DFT results

the oxidative attack of Br2 on the Cd–Se bond of the Cd(OH)(H2O)2–SeH cluster model of CdSe in water (3 further explicit waters, etchant at 1 mol/L, multistep oxidation) was studied in r²SCAN-D4/SMD//B3LYP-D4 (remark: this method missed its lab check; a structure keeps a stray imaginary mode; includes the metal's uptake of water; the metal may hold too few waters), where its first-intermediate Gibbs energy relative to separated reactants, bond unbroken and no new group apart from water on the metal at 25 °C equals -75.6 kJ mol⁻¹.
the aqueous cleavage of the Si-O bond of SiF-O at a corner of the cage Si4O6, whose other corners bear H (a cluster model of SiO2) by H3PO4 (3 further explicit waters, etchant at 1 mol/L, associative path) was studied in ωB97M-V/SMD//B3LYP-D4 (remark: this method missed its lab check), where its free energy of intermediate 1 (adduct) at 25 °C with respect to the separated reactants equals 16.7 kJ mol⁻¹.